Simulation summary

Crystal & Space group & Method & Surface energy γ [J/m2] \\
\hline
Li$_2$Rh$_3$Sn (11$\bar{2}$0) surface & P$\bar{3}$m1 & r²SCAN+rVV10 & 1.78 \\